Cd2MgTe3 (C2), +1.5% shear strain between [100] and [010]; DFT-HSE06; calculated E_gap 1.49 eV